{"formula": "amorphous HfO2 with 6.7 F per nm²", "case": "reaction Hf* + F* + Sn(acac)2(g) → Hf(acac)* + SnF(acac)(g) at a top Hf atom (originally bonded to 5 F and 1 O), 1.19 nm² cell", "xc": "r2SCAN+rVV10", "remark": "not checked against measurements; a state may be metastable; one patch of a glass that a learned potential made; the surface is metastable, as it has a lower form", "reaction energy of ligand uptake [eV]": -0.67}